First-principles data

[r²SCAN] Sc8Ti9RhB36(0001) (R-3m, no. 166): surface formation energy = 3.23 J/m^2
[r²SCAN] FeSi26C27(110) (F-43m, no. 216): surface formation energy = 3.04 J/m^2